- monoclinic Cs2Hg2Br2I3Cl (space group Pm): r2SCAN meta-GGA average I nearest-neighbor distance 2.760 Å, average Cl nearest-neighbor distance 2.481 Å
- hexagonal TaSe2 (space group P-6m2), Sn substitutional on Se (site 1 of 4), 1 in 32: rVV10 (remark: doubtful: the cells may differ in a second way, such as a distortion that only some of them made, so their differences needn't come from the stated change) energy of substitution 1.9 eV
- Ba3YHf2O9 (space group P-3m1): HSE06 hybrid DFT N(E) within ~0.4 eV of EF 0.517 states/eV per atom
- CsCuO (space group I4/mmm): HSE06 hybrid DFT C44 5.19 GPa, ν_VRH 0.344, longitudinal sound velocity vl (polycrystalline) 2.798 km s⁻¹, transverse sound velocity vt of the polycrystalline aggregate 1.365 km s⁻¹, θD^el 156.1 K